{"compound": "amorphous silicon potassium sodium oxide (Si0.54K0.3Na0.16O1.31)", "method": "r²SCAN+rVV10", "remark": "a learned potential made the glass; the cells have voids; this method failed its lab check; its conductivities tend to be low", "Allen-Feldman thermal conductivity (600 K) [W/(m K)]": 0.693}
{"compound": "amorphous Ge36Se64", "method": "r²SCAN+rVV10", "remark": "a learned potential made the glass; this method failed its lab check; its conductivities tend to be low", "Allen-Feldman thermal conductivity (600 K) [W/(m K)]": 0.167}
{"compound": "amorphous Ge34Se43Te23", "method": "r²SCAN+rVV10", "remark": "a learned potential made the glass; this method failed its lab check; its conductivities tend to be low", "Allen-Feldman thermal conductivity (100 K) [W/(m K)]": 0.127, "Allen-Feldman thermal conductivity (150 K) [W/(m K)]": 0.134, "Allen-Feldman thermal conductivity (200 K) [W/(m K)]": 0.137, "Allen-Feldman thermal conductivity (250 K) [W/(m K)]": 0.138, "Allen-Feldman thermal conductivity (400 K) [W/(m K)]": 0.140, "Allen-Feldman thermal conductivity (500 K) [W/(m K)]": 0.140}
{"compound": "amorphous Se-Sb-Ag (32 at.% Sb and 5 at.% Ag, balance Se)", "method": "r²SCAN+rVV10", "remark": "a learned potential made the glass; this method failed its lab check; its conductivities tend to be low", "Allen-Feldman thermal conductivity (600 K) [W/(m K)]": 0.176}
{"compound": "amorphous Se-Ge-Te-Sb (30 at.% Ge, 18 at.% Te and 15 at.% Sb, balance Se)", "method": "r²SCAN+rVV10", "remark": "a learned potential made the glass; this method failed its lab check; its conductivities tend to be low", "Allen-Feldman thermal conductivity (100 K) [W/(m K)]": 0.148, "Allen-Feldman thermal conductivity (150 K) [W/(m K)]": 0.156, "Allen-Feldman thermal conductivity (200 K) [W/(m K)]": 0.160, "Allen-Feldman thermal conductivity (250 K) [W/(m K)]": 0.161, "Allen-Feldman thermal conductivity (400 K) [W/(m K)]": 0.163, "Allen-Feldman thermal conductivity (500 K) [W/(m K)]": 0.163}
{"compound": "amorphous Al46Ta38Hf16 oxide", "method": "r²SCAN+rVV10", "remark": "a learned potential made the glass; this method failed its lab check; its conductivities tend to be low", "Allen-Feldman thermal conductivity (100 K) [W/(m K)]": 0.362, "Allen-Feldman thermal conductivity (150 K) [W/(m K)]": 0.519, "Allen-Feldman thermal conductivity (200 K) [W/(m K)]": 0.641, "Allen-Feldman thermal conductivity (250 K) [W/(m K)]": 0.735, "Allen-Feldman thermal conductivity (400 K) [W/(m K)]": 0.897, "Allen-Feldman thermal conductivity (500 K) [W/(m K)]": 0.951}
{"compound": "amorphous Al53Zr47 oxide", "method": "r²SCAN+rVV10", "remark": "a learned potential made the glass; this method failed its lab check; its conductivities tend to be low", "Allen-Feldman thermal conductivity (100 K) [W/(m K)]": 0.488, "Allen-Feldman thermal conductivity (150 K) [W/(m K)]": 0.738, "Allen-Feldman thermal conductivity (200 K) [W/(m K)]": 0.929, "Allen-Feldman thermal conductivity (250 K) [W/(m K)]": 1.07, "Allen-Feldman thermal conductivity (400 K) [W/(m K)]": 1.30, "Allen-Feldman thermal conductivity (500 K) [W/(m K)]": 1.37}
{"compound": "amorphous Ga21Te79", "method": "r²SCAN+rVV10", "remark": "a learned potential made the glass; this method failed its lab check; its conductivities tend to be low", "Allen-Feldman thermal conductivity (100 K) [W/(m K)]": 0.118, "Allen-Feldman thermal conductivity (150 K) [W/(m K)]": 0.122, "Allen-Feldman thermal conductivity (200 K) [W/(m K)]": 0.123, "Allen-Feldman thermal conductivity (250 K) [W/(m K)]": 0.124, "Allen-Feldman thermal conductivity (400 K) [W/(m K)]": 0.125, "Allen-Feldman thermal conductivity (500 K) [W/(m K)]": 0.125}
{"compound": "amorphous gallium zinc magnesium oxide (Ga0.63Zn0.32Mg0.05O1.315)", "method": "r²SCAN+rVV10", "remark": "a learned potential made the glass; this method failed its lab check; its conductivities tend to be low", "Allen-Feldman thermal conductivity (100 K) [W/(m K)]": 0.480, "Allen-Feldman thermal conductivity (150 K) [W/(m K)]": 0.623, "Allen-Feldman thermal conductivity (200 K) [W/(m K)]": 0.716, "Allen-Feldman thermal conductivity (250 K) [W/(m K)]": 0.779, "Allen-Feldman thermal conductivity (400 K) [W/(m K)]": 0.877, "Allen-Feldman thermal conductivity (500 K) [W/(m K)]": 0.906}
{"compound": "amorphous hafnium yttrium silicon oxide (Hf0.71Y0.19Si0.1O1.905)", "method": "r²SCAN+rVV10", "remark": "a learned potential made the glass; this method failed its lab check; its conductivities tend to be low", "Allen-Feldman thermal conductivity (100 K) [W/(m K)]": 0.392, "Allen-Feldman thermal conductivity (150 K) [W/(m K)]": 0.542, "Allen-Feldman thermal conductivity (200 K) [W/(m K)]": 0.655, "Allen-Feldman thermal conductivity (250 K) [W/(m K)]": 0.737, "Allen-Feldman thermal conductivity (400 K) [W/(m K)]": 0.869, "Allen-Feldman thermal conductivity (500 K) [W/(m K)]": 0.911}
{"compound": "amorphous Al27.3Ba8.8Si7.9O37N19", "method": "r²SCAN+rVV10", "remark": "a learned potential made the glass; this method failed its lab check; its conductivities tend to be low", "Allen-Feldman thermal conductivity (600 K) [W/(m K)]": 1.05}
{"compound": "amorphous Si23.5Mg20.1O35N21.4", "method": "r²SCAN+rVV10", "remark": "a learned potential made the glass; this method failed its lab check; its conductivities tend to be low", "Allen-Feldman thermal conductivity (100 K) [W/(m K)]": 0.527, "Allen-Feldman thermal conductivity (150 K) [W/(m K)]": 0.796, "Allen-Feldman thermal conductivity (200 K) [W/(m K)]": 0.987, "Allen-Feldman thermal conductivity (250 K) [W/(m K)]": 1.12, "Allen-Feldman thermal conductivity (400 K) [W/(m K)]": 1.34, "Allen-Feldman thermal conductivity (500 K) [W/(m K)]": 1.42}